Calculated properties

| formula | space group | system | theory | adsorption energy of intact N2 (RPBE) [eV] |
|---|---|---|---|---|
| Cu2 La2 Ni1 | Cmcm | (010) surface | RPBE | -0.89 |
| Ce1 Ni4 Si1 | Cmmm | (010) surface | RPBE | -0.11 |
| CaCu3Al2 | Cmmm | (110) surface | RPBE | -0.14 |
| Ni2 Y1 Zn3 | P6/mmm | (30-31) surface | RPBE | -0.51 |
| Ga1 N2 Y3 | P6_3/mmc | (10-10) surface | RPBE | -0.85 |
| CrNb14O15 | Pmmm | (001) surface | RPBE | -0.97 |
| Ge6 Os7 Zr4 | Im-3m | (111) surface | RPBE | -0.84 |
| Ba4 O1 Zn1 | Cmcm | (100) surface | RPBE | -0.77 |